When CoPtF6 (P-31c) is calculated with r²SCAN, the unit-cell parameter a is 4.885 Å and the c-axis length is 9.177 Å.

We ran GGA-PBEsol on cubic Sc2FePt (Fm-3m) and found that its unit-cell parameter a is 6.326 Å.

We ran r²SCAN on In substituting for Si in V2Si2O7 (C2/m) (1 in 6) and found that its unit-cell parameter a is 6.207 Å, its unit-cell edge length b is 8.180 Å, its c-axis length is 4.937 Å, its avg. dopant–NN distance (4 neighbors) is 2.029 Å and its change in average atomic volume is 3.255 %.

When Rh replacing Co (Rh_Co) in cubic Mn2CoAl (F-43m) (1 in every 8 substituted) is calculated with r²SCAN, the unit-cell parameter a is 5.933 Å, the avg. dopant–NN distance (8 neighbors) is 2.616 Å and the change in average atomic volume is 1.345 %.

We ran r²SCAN on orthorhombic ordered Mg0.25Zn0.75O (Cmcm) and found that its unit-cell parameter a is 7.795 Å, its unit-cell edge length b is 7.788 Å and its c-axis length is 6.504 Å.

We ran r²SCAN on Cu replacing Sn (Cu_Sn) in L12 Pt3Sn (1 in every 8 substituted) and found that its unit-cell parameter a is 4.005 Å, its avg. dopant–NN distance (12 neighbors) is 2.789 Å and its change in average atomic volume is -1.484 %.

When orthorhombic ordered ZnS0.5Se0.5 (Pmm2) is calculated with r²SCAN, the unit-cell parameter a is 3.909 Å, the unit-cell edge length b is 3.910 Å and the c-axis length is 16.58 Å.

We ran r²SCAN on HfTi3Ga2 (Pmc21) and found that its unit-cell parameter a is 3.499 Å, its unit-cell edge length b is 8.346 Å, its c-axis length is 7.146 Å, its ρ is 7.345 g/cm^3, its mean nearest-neighbour distance is 2.648 Å and its shortest interatomic distance is 2.540 Å.

We ran r2SCAN+D3(BJ) on trigonal Hf3Zr2Se7Te3 (P3m1) and found that its unit-cell parameter a is 3.823 Å and its c-axis length is 31.98 Å.

We ran r²SCAN on Al5SiAs2Sb4 (Cm) (far pair) and found that its unit-cell parameter a is 14.62 Å, its unit-cell edge length b is 8.673 Å, its c-axis length is 12.56 Å and its minimum distance between the two silicon atoms is 5.990 Å.

When Hg replacing Ag (Hg_Ag) in rhombohedral AgInSe2 (R-3m) (1 in every 7 substituted) is calculated with GGA-PBEsol, the unit-cell parameter a is 3.952 Å, the c-axis length is 19.43 Å, the avg. dopant–NN distance (6 neighbors) is 2.846 Å and the change in average atomic volume is 1.115 %.

We ran GGA-PBEsol on a (111) thin film of Sr2Rh (slab thickness of about 8 Å) and found that its unit-cell parameter a is 5.086 Å, its mean nearest-neighbour distance is 3.108 Å and its height difference Δz between the highest and lowest atoms is 6.469 Å.

When S replacing O (S_O) (1-fold site) in rhombohedral Ag3AsO4 (R3c) (1 in every 16 substituted) is calculated with r²SCAN, the unit-cell parameter a is 8.711 Å, the c-axis length is 10.91 Å, the avg. dopant–NN distance is 2.224 Å and the change in average atomic volume is 3.249 %.

We ran r²SCAN on orthorhombic InBPAs (Pmm2) and found that its unit-cell parameter a is 3.627 Å, its unit-cell edge length b is 3.705 Å and its c-axis length is 5.669 Å.

We ran r²SCAN on monoclinic BaWN3 (C2/m) and found that its unit-cell parameter a is 13.84 Å, its unit-cell edge length b is 3.896 Å and its c-axis length is 6.498 Å.

We ran r²SCAN on Zr replacing vanadium (Zr_V) (site 3 of 5) in monoclinic V9Mo2 (C2/m) (5.56% Zr doping) and found that its unit-cell parameter a is 12.42 Å, its unit-cell edge length b is 4.369 Å, its c-axis length is 6.525 Å, its avg. dopant–NN distance (14 neighbors) is 2.869 Å and its change in average atomic volume is 2.909 %.

We ran HSE on SnGe3Se8 (C2) and found that its unit-cell parameter a is 8.598 Å, its unit-cell edge length b is 9.691 Å, its c-axis length is 8.607 Å and its lattice angle β of the conventional cell is 90.02 deg.

We ran r²SCAN on Ir5Ge7 (I4mm) and found that its unit-cell parameter a is 8.024 Å and its c-axis length is 6.140 Å.

When Ta substituting for Ca in Sr2CaAu2 (P4/mbm) (1 in 6) is calculated with r²SCAN, the unit-cell parameter a is 8.115 Å, the c-axis length is 4.559 Å, the avg. dopant–NN distance (4 neighbors) is 2.798 Å and the change in average atomic volume is -1.865 %.

We ran r²SCAN on Ag replacing Pb (Ag_Pb) in a sheet of PbFAt (1 in every 8 substituted) and found that its unit-cell parameter a is 4.204 Å, its height difference Δz between the highest and lowest atoms is 6.653 Å, its avg. dopant–NN distance (4 neighbors) is 2.898 Å and its relative variation of the area per atom is -1.574 %.

When P substituting for C in Al4CO4 (Cmc21) (1 in 6) is calculated with r²SCAN, the unit-cell parameter a is 5.809 Å, the unit-cell edge length b is 8.596 Å, the c-axis length is 9.234 Å, the avg. dopant–NN distance (4 neighbors) is 2.265 Å and the change in average atomic volume is 3.479 %.

When W4Pt5Cu (P4/mmm) is calculated with r²SCAN, the unit-cell parameter a is 2.737 Å, the c-axis length is 19.93 Å, the ρ is 19.74 g/cm^3, the mean nearest-neighbour distance is 2.719 Å and the shortest interatomic distance is 2.684 Å.

We ran r²SCAN on MgCd4Zn3O8 (P3m1) and found that its unit-cell parameter a is 3.394 Å and its c-axis length is 22.38 Å.

When Ta replacing Ga (Ta_Ga) in GaSb (6.25% Ta doping) is calculated with r²SCAN, the unit-cell parameter a is 6.152 Å, the avg. dopant–NN distance (4 neighbors) is 2.725 Å and the change in average atomic volume is 0.979 %.